Calculated properties

crystal & space group & theory & enthalpy of formation [eV atom⁻¹] \\
\hline
Ta2ScRb2O8 & P4/mmm & PBE & -2.32 \\